r²SCAN predicts that a stack of Al-doped HfO2/SiO2 on Si(001) (interface 3, the second interface of SiO2 with HfO2) (remark: one small model of the interface; the same calculation in HSE06 missed its lab check) has a valence-band-edge difference, amorphous SiO2 minus amorphous HfO2 of -0.41 eV and a ΔEC = EC(a-HfO2) − EC(a-SiO2) of -1.51 eV.
ωB97X-D3(BJ) predicts that gaseous TeH(NHMe)⁺ (doublet, cation of: hydrido(methylamido)tellurium) has a Hirshfeld partial charge on tellurium of 0.64 e, a Hirshfeld partial charge on the terminal hydrogen bound to the central tellurium of 0.07 e, a Hirshfeld charge on the methylamido ligand of 0.29 e, a Hirshfeld spin population on the Te atom of 0.55, a Hirshfeld spin population on the terminal H atom bonded to the central Te of 0.01 and a Hirshfeld spin population on the methylamido ligand of 0.44.
rev-vdW-DF2 predicts that an ordered monolayer of the alcohol C12H26O (R-OH → RO* + ½ H2, R = dodecyl) on bare Ru(0001) (3.97 molecules per nm², 1 per cell) (remark: this kind of calculation missed its lab check; such changes were mostly too negative) has a ΔWF upon coating of -2.04 eV.
r²SCAN gives the 13 O atoms (those within 4 Å of the defect) at an O vacancy holding one H (charge +1; as H on metal; the missing O was bonded to 2 In and 2 Zn; nearest metals In at 1.9 Å, In at 2.4 Å, Zn at 2.8 Å, Zn at 2.8 Å and Zn at 3.0 Å) in InGaZnO4 (amorphous, quench rate = 270 K/ps) (remark: not checked against measurements; a learned potential made the glass; without the cell's charged background, about 0.2 eV higher per unit of positive charge) an average initial-state O 1s BE shift vs. the same atoms in the defect-free cell of 0.18 eV.
As measured, PtSi (Pnma) has a work function of 5.4 eV (approximate mid-value of reported values). r²SCAN+rVV10//rev-vdW-DF2 gives the platinum monosilicide (110) surface in Pnma (outer planes as cut: Si/Pt/Pt/Si at depths of 0.0/0.5/0.6/1.1 Å, axes: 5.7 × 3.6 × 6.0 Å) (remark: not checked against measurements) a work function Φ of 5.03 eV.
r²SCAN+rVV10 gives SOCl2 adsorbed on hydroxylated monoclinic HfO2(-111) with 2.3 × 10¹⁴ terminal and 2.3 × 10¹⁴ bridging OH per cm² (coverage 0.76 per nm², reacted: split into SOCl (on Hf and O) and Cl (on Hf), 1 S-Cl bond opened) (remark: not checked against measurements; other products may be lower) an adsorption energy with surface reaction, referenced to the gas-phase molecule (exothermic negative) of -2.65 eV.
optB88-vdW//rev-vdW-DF2 gives HMe-amd adsorbed on Ni(111) (HMe-amd: N,N'-dimethylacetamidine) (remark: the same calculation in rev-vdW-DF2 missed its lab check) a chemisorption or physisorption energy (negative if bound) of -1.64 eV and a formation energy w.r.t. CH4(g) + NH3(g) + H2(g) of 2.85 eV.
PBEsol on rescaled r²SCAN geometries gives a self-supporting film (orientation (100), thickness 0.85 nm) of titanium(III) nitride in Fm-3m (thickness of 4 atomic planes) a g(EF), electronic density of states per atom at the Fermi level of 0.600 states/(eV atom).
PBEsol on r²SCAN geometries predicts that amorphous W64B20N16 with one W atom replaced by Al (site-averaged) (remark: not checked against measurements; a learned potential made the glass; other atoms move most in some hops; some hops don't start from their lowest state; sites were chosen for an easy hop of the host's atom) has a migration energy for exchange with a neighbouring W vacancy of 0.07 eV and a ΔEa vs W self-diffusion, vacancy hop (barrier difference − binding) of -0.77 eV.
r²SCAN+rVV10 gives (1-ethyl-1,4-cyclohexadiene)(ethylbenzene)ruthenium adsorbed on clean Mo(110) (1.12 nm² periodic slab model) (remark: crowded by its periodic images; the adsorbed molecule has a nearly broken bond) a Δμ per cell on adsorption (positive for positive end outward) of 0.91 e Å, an adsorption-induced work function change of -1.52 eV, a ΔZPE for adsorption of -0.25 eV and an entropy change upon adsorption within the harmonic approximation, T = 250 °C, p = 1 bar of -203 J/(mol K).
ωB97X-D3(BJ) gives an intermediate species in the vapor-phase ligand exchange of CuCl with AlH(CH3)2 producing CuH and Al(CH3)2Cl (S = 0, new bonds formed and old bonds not yet broken) a Cu–Cl distance (bond broken in the reaction) of 2.24 angstrom, a Mayer bond order for the copper–chlorine bond that undergoes cleavage in the reaction of 0.55, an Al–H distance (bond broken in the reaction) of 1.86 angstrom, a Mayer bond order for the aluminum–hydrogen bond that undergoes cleavage in the reaction of 0.43, a r_Cu–H (bond formed during the reaction) of 1.60 angstrom and a bond order (Mayer) of the Cu–H bond formed on going from reactants to products of 0.56.
optB88-vdW//rev-vdW-DF2 predicts that the reaction Ti(CH3CH(CH2)CH3)CpCl2* → Ti(CH3C(CH2)CH3)CpCl2* + H* on Al-terminated γ-TiAl(110) (remark: this method puts whole depositions too far uphill) has a reaction energy with each species adsorbed separately of 0.19 eV.
RPBE on rescaled r²SCAN geometries predicts that a freestanding nanowire (growth direction [111], diameter 1.27 nm) of copper in Fm-3m (69 atoms per period) (remark: not checked against measurements) has an energy ΔE above the bulk crystalline phase (T = 0 K) of 0.323 eV/atom and a surface excess energy based on nominal area at 0 K of 1.37 J/m².
ωB97X-D3(BJ) predicts that the activated complex in the gas-phase addition reaction between MoO2I2 and HI that gives MoO(OH)I3 (singlet PES) has a length of the breaking H–I bond of 1.89 angstrom, a breaking-bond H-I MBO of 0.52, a r(Mo–I) for the bond being formed of 3.21 angstrom, a MBO of the forming Mo–I bond of 0.48, a r(H–O) for the bond being formed of 1.22 angstrom and a MBO of the forming H–O bond of 0.41.
PBE0-D3(BJ) predicts that gaseous LaCp2Ph has a minimum La-C distance from the central atom to a ligand of 2.447 angstrom, a largest La-C separation between central La and a ligand C of 2.810 angstrom, an intrinsic atomic orbital charge on the central La of 1.08 e and a net atomic charge of the central lanthanum atom by Bader partitioning of 1.85 e.
HSE06 gives Ti_i in rhombohedral perovskite lanthanum aluminum oxide (remark: a lower state may be missing; a further charge may be stable; this method missed its lab check) a minimum stable charge q_min of 0.00 e.
HSE06-D3(BJ)//r²SCAN+rVV10 gives the reaction Cu* + Hhfac(g) → Cu(hfac)* + H* (on O) at a top Cu atom (originally bonded to 3 O) on unpassivated CuO(111) surface (in-plane supercell area: 1.39 nm2) (remark: not checked against measurements; r2SCAN+rVV10 distorts this crystal's cell) a ΔE of ligand uptake of -2.31 eV.
rev-vdW-DF2//r²SCAN+rVV10 gives the reaction HF(g) → HF(surface, split or whole) on 4H-SiC(0001), with one H on each top Si atom, after adsorbing 4.1 HF per nm² (in-plane supercell area: 0.98 nm2) (remark: r2SCAN+rVV10 missed its lab check on metals; a rebuilt layer, which a real surface needn't reach; on the hexagonally stacked one of this polytype's two terraces) a mean energy change of the reaction on going from zero to this coverage of -0.92 eV and a mean reaction energy between 3.1 nm⁻² and this coverage of -0.99 eV.
HISS gives missing O atom near the interface of amorphous SiO2 with amorphous InGaZnO4 (within non-crystalline InGaZnO4, 6.4 Å from interface no. 1) (remark: one site in one model; a metastable level in HSE06; the glass itself may hold the carrier; the same calculation in HSE06 missed its lab check) a Fermi level above the amorphous InGaZnO4 VBM at which charge states +1 and 0 have equal formation energy of 2.72 eV.
ωB97M-V/C-PCM//B3LYP-D4 gives the aqueous oxidation of the Si-H bond of Si(OSiH3)3-H (a cluster model of silicon's native oxide) by peracetic acid with HF (microsolvated by 3 additional waters, 1 M etchant with its components preassociated, oxidation via a stepwise route) (remark: this method missed its lab check; in ωB97M-V/SMD it lies below a neighboring minimum, so is no barrier from that side) a first transition-state free energy with respect to infinitely separated reactants (silicon–oxygen bond formation and hydrogen transfer, 25 °C) of 78.7 kJ/mol.
r²SCAN+rVV10 gives the reaction O-H* + MoO2Cl2 → O-MoO2Cl* + HCl at a full inhibitor layer of 1,2,4-triazole (bound by triazole + OH* → C2H2N3* + H2O; 3.4 per nm²) on a-SiO2 (4.1 OH/nm²) (1.45 nm² periodic slab model) (remark: one patch of a glass that a learned potential made; the slab has a lower form) a q_Bader of the reacting O atom at the transition state of -1.46 e, a q_Bader of the reacting H atom at the transition state of 0.47 e, a q_Bader of the reacting Mo atom at the transition state of 2.56 e and a q_Bader of the reacting Cl atom at the transition state of -0.48 e.
r²SCAN predicts that O adatom on MnP-type NiSi(010), one per surface cell (cell cross-section parallel to the surface: 114 Å²) has a mean Si-O nearest-neighbour distance for bonds between added atoms and the substrate of 1.70 angstrom.
RPBE//r²SCAN+rVV10 predicts that the reaction Al* + 3 F* + 2 Zn(C2H5)2(g) → Al vacancy + AlF(C2H5)2(g) + 2 ZnF(C2H5)(g) at a top Al atom (originally bonded to 3 F and 3 O) on fluorinated α-Al2O3(0001), with 10.2 F per nm² (in a rebuilt form of the surface, 1.37 nm² cell) (remark: r2SCAN+rVV10 missed its lab check on which materials etch; the starting site has a lower form; the surface has many rebuilt forms, and lower ones may exist) has an overall energy of reaction per atom etched of 4.08 eV.
LAK on r²SCAN geometries predicts that a Zn atom (bonded to 4 O; 2.62 Å from the defect) at interstitial H (charge -1; as a hydroxyl; nearest metals Ga at 2.4 Å, In at 2.4 Å, Zn at 2.6 Å, In at 2.8 Å and In at 3.1 Å) in amorphous In-Ga-Zn oxide (In:Ga:Zn = 10:1:1) (remark: such values missed their lab check; a learned potential made the glass; metals trap two of the electrons, and in HSE06 such forms are almost never as stable as charge +1; includes a lasting rearrangement of the glass) has a ⁶⁷Zn quadrupole coupling C_Q (eQV_zz/h) of 10.7 MHz.
PBEsol at r²SCAN's lattice predicts that the H_i-C_As associate in zinc-blende gallium monoarsenide (charge 0, C3v symmetry, local vibrational mode: the 2nd highest of 4, a bend or wag of H across its bond to C, 2-fold degenerate) has a harmonic mode frequency ω (64-site supercell, Brillouin zone sampled at one point) of 763 1/cm.
r²SCAN+rVV10//rev-vdW-DF2 predicts that the reaction HN(CH3)2* → N(CH3)2* + H* on Al-terminated θ-CuAl2(001) (remark: the same calculation in rev-vdW-DF2 missed its lab check) has an activation energy (Ea) relative to the adsorbed reactant state of 0.98 eV and a TS energy vs. gas-phase reactant of -0.35 eV.
r²SCAN+rVV10 predicts that the reaction Si-N + HF → Si-F + H-N of one molecule with one Si-N bond in a-Si2N2O (single reaction site picked for a low TS: breaking bond 1.75 Å, first shell of attacked Si 4 N, first shell of leaving N 3 Si, angles to the bond at leaving atom 115° and 154°) (remark: this method missed its lab check on reaction energies; a learned potential made the glass; the attacked bond doesn't fully break) has a reaction free energy (25 °C, 1 bar of each gas) of 0.28 eV, a reaction free energy (400 °C, 1 bar of each gas) of 0.87 eV and a reaction free energy (900 °C, 1 bar of each gas) of 1.64 eV.
PBE0-D3(BJ) gives gaseous Co(dmae)3 (dmae: 2-dimethylaminoethoxo) (remark: a ground state's spin is unsure) a minimum Co-O distance from the central atom to a ligand of 1.824 angstrom, a largest Co-O separation between central Co and a ligand O of 1.920 angstrom, a minimum Co-N distance from the central atom to a ligand of 1.977 angstrom, a largest Co-N separation between central Co and a ligand N of 4.355 angstrom, an intrinsic atomic orbital charge on the central Co of 1.37 e and a net atomic charge of the central cobalt atom by Bader partitioning of 1.47 e.
transition-state theory on optB88-vdW//r²SCAN+rVV10 gives the reaction Si-H* + MoCl5 → Si-Cl* + MoHCl4 at a full inhibitor layer of butylphosphonic acid (bound by BuPO3H2 + H* → PC4H10O3* + H2; 5.1 per nm²), less one molecule per cell, on H-capped silicon (100)-(2×1) surface, one H on each atom of the dimers (1.18 nm² periodic slab, gas held at 10 Pa) (remark: not checked against measurements; a structure isn't fully relaxed; from a constrained structure, not a true saddle; with estimated vibrations) a common logarithm of the net per-site reaction rate in s⁻¹ at 250 °C, competition from other reactions ignored of -15.1, a common logarithm of the net per-site reaction rate in s⁻¹ at 400 °C, competition from other reactions ignored of -11.9 and a common logarithm of the net per-site reaction rate in s⁻¹ at 550 °C, competition from other reactions ignored of -9.7.
PBEsol ΔSCF on r²SCAN+rVV10 geometries predicts that an O atom (in ClMoO2; bonded to Mo, and to Zn of the surface) of the adsorbed product of the step MoO2Cl2 → MoO2Cl* + Cl* on clean wurtzite ZnO(10-10) (adsorbed at a surface density of 0.75 × 10¹⁴ per cm²) (remark: its lab check passed, but had no case like this; the product may have lower forms; less sure, as electrons probably drifted into a level that the hole pulls down) has an O 1s core-level binding energy (CLBE, from the surface's pre-adsorption vacuum level, aligned to one measured peak) of 536.16 eV and an EB(O 1s) − EB(substrate O 1s) of 0.55 eV.
a collision-limit estimate on PBE0-D3(BJ) with Lindemann falloff gives the gas-phase reaction Al(CH3)I2 → AlI2 + CH3 (remark: not checked against measurements) an upper-limit log10 k (k in s⁻¹) at 300 °C with 100 Pa of N2 as bath gas of -11.6.
LAK predicts that Rb3Cu8S6 in C2/m (crystal structure from r²SCAN, cell edges b, c, a in order of increasing length) has an average Fermi velocity of 2.08 ×10⁵ m/s.